Computed values

## Sc3Ru2Ir (space group P4/mmm)
GGA-PBEsol results
mean atomic volume: 15.9 Å^3/atom

## lanthanum palladium indium germanide (La2Pd4InGe3) (space group P-4m2), neutral Pd_{Ge} (4-fold site), 30-atom cell, from the pure elements
OFR2 results
remark: doubtful: it includes the strain energy of another functional's geometry
formation energy E_f: 0.31 eV

## hafnium germanide (Hf3Ge2) (space group P4/mbm), Sr_{Hf} (4-fold site), 1 in 18
r²SCAN results
unit-cell edge length a: 7.199 Å
length of lattice vector c: 3.704 Å
doped-site bond distance d_avg, averaged over the 4 nearest neighbours: 2.891 Å
volumetric strain based on volume per atom: 2.431 %

## Ca3Pt8In intermetallic (space group Cm), Na_{Ca} (next to 4 Ca and 12 Pt), 1 in 9
HSE results
density of electronic states g(E) within roughly 0.4 eV on either side of the Fermi level: 0.342 states/eV per atom

## Mg2Sn2P3As (space group C2), Ge_{P} (site 1 of 2), 1 in 12
BEEF-vdW results
total magnetization of the cell: 0.999 Bohr magnetons
largest local spin magnetic moment μ_spin: 0.270 Bohr magnetons

## CoPt intermetallic (space group P-3m1), (10-10)-oriented surface, 9.2 Å film
MACE-MPA-0 (machine-learned potential) results
surface energy: 1.73 J m-2

## NbNi2 intermetallic, thin (001)-oriented layer, about 11 Å thick (on the ordered crystal's own axes), with Ti for the outermost Nb
HSE results
calculated E_gap: 0.00 eV

## nickel tantalum selenide (NiTa2Se6), P_{Se} (site 2 of 3) in a sheet, 1 in 18
HISS results
density of electronic states g(E) within roughly 0.4 eV on either side of the Fermi level: 0.074 states/eV per atom

## holmium iron carbide (HoFe3C2) (space group P6/mmm)
mBEEF results
density of electronic states g(E) within roughly 0.4 eV on either side of the Fermi level: 0.644 states/eV per atom
spin polarization near the Fermi level: -40.02 %
largest local spin magnetic moment μ_spin: 3.644 Bohr magnetons

## titanium vanadium nitride (Ti3V2N4) (space group C2/m)
r²SCAN results
unit-cell edge length a: 9.763 Å
lattice parameter b: 2.948 Å
length of lattice vector c: 7.381 Å
ρ: 5.580 g/cm^3
⟨d_NN⟩: 2.027 Å
lattice angle β of the conventional cell: 122.4 degrees

## yttrium hafnium nitride (Y2Hf2N3) (space group C2/m), (010)-oriented surface, 6.7 Å film
r²SCAN results
workfunction: 2.99 eV

## Co3PdNi2 intermetallic (space group P-6m2), neutral Co_{Pd}, 54-atom cell, from the pure elements
GGA-PBEsol results
formation energy E_f: -0.48 eV

## cobalt silicide (Co5Si3) (space group P6_3/mcm), neutral V_{Si}, 32-atom cell
r²SCAN results
density of electronic states g(E) within roughly 0.4 eV on either side of the Fermi level: 0.557 states/eV per atom
spin polarization near the Fermi level: -47.23 %
total magnetization of the cell: 22.3 Bohr magnetons
largest local spin magnetic moment μ_spin: 1.708 Bohr magnetons

## LaBiO2Te(100) surface (space group I4mm), 4.0 Å film
r²SCAN+D4 results
calculated E_gap: 1.92 eV

## magnesium lead selenide (MgPbSe2) (space group R3m), (11-20)-oriented surface, 12.0 Å film
HSE results
calculated smallest direct gap: 2.161 eV

## ramsdellite TiO2 (space group Pnma), Gd_{Ti}, 1 in 8
PET-OMat-S (machine-learned potential) results
substitution energy E_sub: 1.49 eV

## cesium arsenide (Cs2As3) (space group Fmmm)
rSCAN results
remark: doubtful: it includes the strain energy of another functional's geometry
ΔH_f: -0.56 eV atom⁻¹

## V3Al intermetallic (space group Cmmm), (010)-oriented surface, 4.2 Å film
WC results
density of electronic states g(E) within roughly 0.2 eV on either side of the Fermi level: 1.181 states/eV per atom

## TiHg intermetallic (space group P4/mmm), (110)-oriented surface, 12.7 Å film
GGA-PBEsol results
remark: doubtful
surface energy: 1.41 J m-2

## W4STe7 (space group Cm), Sb_{Te} (site 2 of 7), 1 in 14
MACE-MPA-0 (machine-learned potential) results
remark: doubtful: it includes the strain energy of another functional's geometry
substitution energy E_sub: 0.93 eV

## Y3Co2 intermetallic, thin (0001)-oriented layer, about 12 Å thick
GGA-PBEsol results
workfunction: 2.58 eV

## Mg2HgZnSe4 (space group I-42m), (100) surface, 11.9 Å film
r²SCAN results
VBM depth below vacuum: 5.92 eV

## AlPSiS (space group P3m1), freestanding sheet, 1 layer
PBEsol+D3(BJ) results
remark: doubtful
VBM depth below vacuum: 6.01 eV

## Mg2Cd3S4Se (space group Imm2), Te substituting for S (site 2 of 4), 1 in 20
SevenNet-0 (machine-learned potential) results
substitution energy E_sub: 0.53 eV

## Cs2TeI4(101) surface (space group I4/mmm), 6.4 Å film
GGA-PBEsol results
VBM depth below vacuum: 5.00 eV

## In2Al3As4Sb (space group I-4m2), neutral Li interstitial, 30-atom cell, from the pure elements
MACE-MPA-0+D3(BJ) (machine-learned potential) results
formation energy E_f: -0.44 eV

## In2AlPAs2 (space group I-4m2), neutral As-on-P antisite, 30-atom cell
HSE results
calculated widest DOS gap near the Fermi level E_F: 1.394 eV
calculated gap between the highest occupied and lowest unoccupied levels: 1.394 eV

## zirconium titanium vanadium carbide (Zr2TiVC4) (space group R3m), (11-20)-oriented surface, 4.7 Å film
GGA-PBEsol results
density of electronic states g(E) within roughly 0.2 eV on either side of the Fermi level: 0.426 states/eV per atom

## Zr3O (space group R-3c), B substituting for O, 1 in 8
MS0 results
remark: doubtful: it includes the strain energy of another functional's geometry
substitution energy E_sub: 5.49 eV

## hafnium niobium carbide (Hf4NbC4) (space group I4/m), neutral Ne_{i}, 36-atom cell
GGA-PBEsol results
density of electronic states g(E) within roughly 0.4 eV on either side of the Fermi level: 0.360 states/eV per atom

## La4Cu4O4SSe3 (space group P4mm), neutral V_{Se} (site 2 of 2), 32-atom cell
GGA-PBEsol results
calculated widest DOS gap near the Fermi level E_F: 1.463 eV
calculated gap between the highest occupied and lowest unoccupied levels: 1.463 eV

## Cd2HgS3 (space group P3m1), (11-20) surface, 4.1 Å film
SCAN results
electron affinity: 4.03 eV